{"compound": "Y8GeP3S4", "space_group": "R-3m", "method": "DFT-r2SCAN", "nearest neighbours (Y–P) [Å]": 2.79, "nearest neighbours (Y–Ge) [Å]": 2.80, "nearest neighbours (Y–S) [Å]": 2.84}
{"compound": "CuZn2Cl6", "space_group": "C2/c", "method": "r2SCAN+U+rVV10", "nearest neighbours (Cu–Cl) [Å]": 2.25, "nearest neighbours (Zn–Cl) [Å]": 2.26}
{"compound": "RbPbNbS4", "space_group": "P21/m", "method": "r2SCAN+rVV10", "nearest neighbours (Nb–S) [Å]": 2.27, "nearest neighbours (Pb–S) [Å]": 2.92, "nearest neighbours (Rb–S) [Å]": 3.31}
{"compound": "Na4In3NpS8", "space_group": "R-3m", "method": "DFT-r2SCAN", "nearest neighbours (In–S) [Å]": 2.66, "nearest neighbours (Np–S) [Å]": 2.79, "nearest neighbours (Na–S) [Å]": 2.81}
{"compound": "Na2Cu2Zr3S8", "space_group": "C2/m", "method": "DFT-r2SCAN", "nearest neighbours (Cu–S) [Å]": 2.27, "nearest neighbours (Zr–S) [Å]": 2.56, "nearest neighbours (Na–S) [Å]": 2.95}
{"compound": "MgPd12Bi3", "space_group": "P4/mmm", "method": "DFT-r2SCAN", "nearest neighbours (Mg–Pd) [Å]": 2.79, "nearest neighbours (Pd–Pd) [Å]": 2.79, "nearest neighbours (Pd–Bi) [Å]": 2.81}
{"compound": "GeNb2Te4", "space_group": "P21/c", "method": "r2SCAN+rVV10", "nearest neighbours (Ge–Nb) [Å]": 2.79, "nearest neighbours (Ge–Te) [Å]": 2.79}
{"compound": "α-chromium tetrafluoride", "space_group": "P42/mnm", "method": "r2SCAN+U+rVV10", "nearest neighbours (Cr–F) [Å]": 1.70}
{"compound": "Cs3Na2LaBr9", "space_group": "P-3m1", "method": "r2SCAN+rVV10", "nearest neighbours (Na–Br) [Å]": 2.82, "nearest neighbours (La–Br) [Å]": 2.89, "nearest neighbours (Cs–Br) [Å]": 3.97}
{"compound": "Ca4Mg3Zn2", "space_group": "C2/m", "method": "DFT-r2SCAN", "nearest neighbours (Mg–Zn) [Å]": 2.86, "nearest neighbours (Ca–Zn) [Å]": 3.15}
{"compound": "C12H32Br2CoO10", "space_group": "P-1", "method": "r2SCAN+rVV10", "nearest neighbours (H–O) [Å]": 0.98, "nearest neighbours (H–C) [Å]": 1.09, "nearest neighbours (C–O) [Å]": 1.43, "nearest neighbours (Co–O) [Å]": 2.02, "nearest neighbours (H–Br) [Å]": 2.24}
{"compound": "TiCoGa5", "space_group": "P4/mmm", "method": "DFT-r2SCAN", "nearest neighbours (Co–Ga) [Å]": 2.40, "nearest neighbours (Ga–Ga) [Å]": 2.60, "nearest neighbours (Ti–Ga) [Å]": 2.78}